Q: What does r²SCAN give for rhenium replacing tantalum in TaN (space group P-6m2)?
A: The Bader charge of Re is 0.95 e, the magnetic moment of Re is 0 μB, the relaxation volume is -2.3 Å³ and the shortest Re-N distance is 2.21 Å.

Q: What does r²SCAN give for interstitially incorporated Re in amorphous Ru₈₀P₂₀ (optimized from starting points in the largest free-volume pockets, avg. over sites) (remark: a learned potential made the glass)?
A: The Bader charge of Re (at rest) is 0.46 e, the Bader volume of Re (at rest) is 13.8 Å³, the magnetic moment of Re (at rest) is 0 μB and the distance from Re to its nearest atom (at rest) is 2.44 Å.

Q: What does r²SCAN give for rhenium diffusion via vacancies in MoSi₂ (space group I4/mmm) (occupying the Mo lattice site, associated with a missing Mo atom) (remark: a structure wasn't relaxed in its final electronic state)?
A: The Bader charge of Re (at the transition state) is -1.20 e, the magnetic moment of Re (at the transition state) is 0 μB, the relaxation volume (at the transition state) is 7.5 Å³ and the shortest Re-Si distance (at the transition state) is 2.24 Å.

Task: estimate the r²SCAN result for rhenium diffusion via vacancies in ZrC (space group Fm-3m) (occupying the Zr lattice site, associated with a missing Zr atom).
Answer: Bader charge of Re (at the transition state) 0.56 e, magnetic moment of Re (at the transition state) 0 μB, relaxation volume (at the transition state) -0.8 Å³ and shortest Re-C distance (at the transition state) 1.87 Å